| Formula | Space group | System | Functional | Density of states within about 0.2 eV of the Fermi level [states/eV per atom] |
|---|---|---|---|---|
| (100) Ti3CN2 surface | C2/m | 9.0 Å film | LDA | 0.420 |
| (001) TaB surface | Fm-3m | 4.6 Å film | PBE | 0.274 |
| NbWSe4 | Cm | - | r²SCAN | 0.455 |
| HfW5N6 | P-31m | (10-10) surface, 13.0 Å film | PBE | 0.538 |
| Nb | - | (111)-oriented slab, about 10 Å thick | PBE | 1.336 |
| (0001) Ni2In3 surface | P-3m1 | 16.1 Å film | PBE | 0.412 |
| (11-20) NbSiC2 surface | R3m | 9.6 Å film | PBEsol | 0.323 |
| (010) TiSi surface | Cmmm | 6.3 Å film | LDA | 0.782 |